CdPb2SeTe2 in P3m1 / GGA-PBEsol / volume: 39.0 Å3/atom
intermetallic Fe3Pt2Ni5 in C2/m, +4.5% equibiaxial strain in (001) / GGA-PBEsol / calculated electronic band gap: 0.00 eV
lithium hafnium oxide (Li8HfO6) in R-3, under uniaxial strain of +2% in the [0001] direction / GGA-PBE / calculated direct gap Eg,dir: 5.444 eV
Nb4AsP3 in C2, -3% biaxial strain in the (001) plane, other dimensions held / LDA / mean nearest-neighbour (NN) spacing: 2.447 Å / shortest Nb nearest-neighbour distance: 2.435 Å / longest center-to-vertex distance in the Nb coordination polyhedron: 2.534 Å
ordered Hf0.25Ti0.75N in P4/mmm / GGA-PBE / mass density: 7.663 g/cm³ / mean nearest-neighbour (NN) spacing: 2.102 Å / a-axis length: 3.077 Å / lattice constant c: 8.654 Å / mean bond length between the Ti site and its 6 nearest neighbours: 2.168 Å
La3Si2N3O4 in I-4m2 / SevenNet-0 (machine-learned potential) / lowest ω_opt(Γ) (< 0 if imaginary): 90.96 cm⁻¹
GeSi2 in P3m1, under uniaxial strain of -3% in the [0001] direction / GGA-PBEsol / a-axis length: 3.925 Å / lattice constant c: 9.262 Å / mass density: 3.462 g/cm³ / mean nearest-neighbour (NN) spacing: 2.350 Å / shortest Ge nearest-neighbour distance: 2.364 Å / longest center-to-vertex distance in the Ge coordination polyhedron: 2.389 Å
TlInSSe in P4/mmm, under biaxial strain of +3.6% in the (100) plane, other dimensions fixed / GGA-PBE / density of states within about 0.2 eV of the Fermi energy: 0.573 states/eV per atom / average Fermi velocity: 6.469 10⁵ m/s / strain energy Es: 19.86 meV/atom / average in-plane normal stress (+ tensile, − compressive): 3.191 GPa